First-principles data

Formula & Symmetry & System & Method & Theoretical widest band gap in the vicinity of the Fermi level [eV] & Theoretical highest occupied to lowest unoccupied eigenvalue gap [eV] \\
\hline
ordered Mg0.25Cd0.125Zn0.625O & R3m & neutral oxygen vacancy (V(O)) (site 8 of 8), calculated in a cell of 48 atoms & DSH & 2.859 & 2.859 \\